{"formula": "MgPb3Se2Te2", "sg": "R3m", "case": "neutral Pb-on-Te antisite (Pb_{Te}) (next to 6 Pb), pure-element reservoirs, 32-atom supercell", "xc": "DFT-PBEsol", "formation energy [eV]": 2.3}
{"formula": "zirconium molybdenum selenide ZrMoSe4", "case": "nanosheet", "xc": "DFT-r2SCAN", "electron affinity [eV]": 5.6}
{"formula": "ilmenite cadmium metastannate", "case": "C-on-O substitution (C_{O}), 1/24 substitution", "xc": "DFT-HSE06", "substitution energy [eV]": 7.7}
{"formula": "intermetallic Zr2Pd2Au", "sg": "Cmcm", "xc": "EAM (force field)", "shear modulus (Hill average) [GPa]": 22.93, "Young's modulus (Hill average) [GPa]": 65.40, "Poisson's ratio (Hill average)": 0.426, "longitudinal speed of sound in a polycrystal [km/s]": 4.177, "transverse speed of sound in a polycrystal [km/s]": 1.497, "elastic Debye temperature [K]": 189.0}
{"formula": "MgInAl", "sg": "P4/nmm", "case": "(100) surface, 10.8 Å film", "xc": "PBEsol+SOC", "work function [eV]": 3.9}
{"formula": "Nb4InC2P", "sg": "P-6m2", "case": "(11-20) surface, 4.8 Å film", "xc": "DFT-HSE06", "density of states within about 0.2 eV of the Fermi level [states/eV per atom]": 0.425}
{"formula": "lead iron niobium oxide Pb2FeNbO6", "sg": "Fm-3m", "xc": "DFT-HSE06", "magnetic moment [μB/atom]": 0.5}
{"formula": "magnesium cadmium zinc telluride MgCdZn2Te4", "sg": "I-42m", "case": "As-on-Te substitution (As_{Te}), 1/16 substitution", "xc": "DFT-r2SCAN", "theoretical widest gap near the Fermi level [eV]": 1.695, "theoretical gap between filled and empty levels [eV]": 0.000}
{"formula": "A15 Ti3Pd", "case": "vanadium-on-Ti substitution, 1/24 substitution", "xc": "DFT-HSE06", "substitution energy [eV]": 0.0}
{"formula": "silver aluminum tin selenide AgAlSnSe4", "sg": "Imma", "case": "neutral missing Sn atom (v_{Sn}), supercell of 28 atoms", "xc": "DFT-HSE06", "theoretical widest gap near the Fermi level [eV]": 0.378, "theoretical gap between filled and empty levels [eV]": 0.000, "experiment": "undoped AgAlSnSe4 (tetragonal): band gap = 1.85 eV"}
{"formula": "La6CN2", "sg": "P-1", "xc": "DFT-PBEsol", "lattice constant a [Å]": 3.637, "lattice constant b [Å]": 7.677, "lattice constant c [Å]": 8.997, "density [g/cm³]": 6.283, "mean distance to the nearest neighbour [Å]": 2.509, "shortest distance between two atoms [Å]": 2.497}
{"formula": "intermetallic NiCu2", "sg": "P-3m1", "case": "(10-10)-oriented surface, d_slab = 10.8 Å", "xc": "DFT-r2SCAN", "theoretical band gap [eV]": 0.0}